monoclinic DyIrF7 (space group P21)
functional: r²SCAN
μ_Ir (excl. 4f moments): 0.50 μ_B

Sm2Ru3Sn5 (space group I-43m)
functional: r²SCAN
μ_Ru (excl. 4f moments): 0.09 μ_B

NdFe4Al8 (space group I4/mmm)
functional: r²SCAN
μ_Nd (excl. 4f moments): -0.08 μ_B
μ_Fe (excl. 4f moments): 2.09 μ_B

NdCoAsO (space group P4/nmm)
functional: r²SCAN
μ_Co (excl. 4f moments): 0.64 μ_B

triclinic Er6CoBr10 (space group P-1)
functional: r2SCAN+rVV10
μ_Co (excl. 4f moments): -0.29 μ_B

orthorhombic Nd2US5 (space group Pnma)
functional: r²SCAN
μ_U (excl. 4f moments): 1.86 μ_B

Tb6Mn23 (space group Fm-3m)
functional: r²SCAN
μ_Tb (excl. 4f moments): 0.13 μ_B

orthorhombic SmTiO3
functional: r2SCAN+U
μ_Ti (excl. 4f moments): 0.68 μ_B